DFT results

compound; space group; case; method; result; expt.
Mg₁₆IrAs₇N₂₄; #6; -; r2SCANh; formation energy -0.6 eV per atom; -
K₄(S₄)(SH)₂; #1; -; r2SCAN+rVV10; formation energy -0.8 eV per atom; -
kagome-staircase nickel orthovanadate; -; neutral point defect Vac_O, at the O-rich extreme; r2SCAN+U; formation energy 5.0 eV; -
Hg₂Te₂O₇; #15; -; HSE06; theoretical band gap 3.1 eV; -
Cs₃Bi₂Cu₃O₆ (10-11) surface; #166; -; r2SCAN; surface energy 0.2 J/m²; -
RbLiO2; C2/m; -; r2SCAN; formation energy -1.4 eV per atom; -
Ta3NbMn4Co8Sb8; R3m; -; r2SCAN; formation energy -0.3 eV per atom; -
Cd₄ZnBe₃S₈; #81; -; r2SCAN+rVV10; "shear modulus 32 GPa; Young's modulus 83 GPa"; -
NaBiTiO₄ (100) surface; #14; against: CdTe; HSE06, as a correction to r2SCAN+rVV10; "ionisation energy by HSE06 5.58 eV; electron affinity by HSE06 1.64 eV"; -
Ti₄GaGe; #187; -; revTPSS; net magnetic moment 0.0 μB per atom; -
zinc(II) selenide (ZnSe); #55; -; r2SCAN+rVV10; net magnetic moment 0.0 μB per atom; -
ordered In₀.₅Ga₁.₅O₃; #2; -; r2SCAN; "density 6.12 g/cm³; energy above competing phases 20 meV/atom; cohesive energy 4.80 eV/atom"; -
KBa2AlO4; Pnma; -; r2SCAN; volume 17 Å³ per atom; -
NaPt₈; #12; -; r2SCAN; bulk modulus 229 GPa; -
Gd₈Lu₄Al₁₇Si₃O₄₅N₃; #1; -; r2SCAN+U, at the ground state's structure; estimated depth of Ce³⁺'s 5d level below the conduction band 0.53 eV; -
La₂(CN₂)₃; #12; -; r2SCAN; formation energy -0.9 eV per atom; La2(CN2)3 (phase not stated): formation enthalpy = -229 kcal/mol, or -0.903 eV/atom (298 K)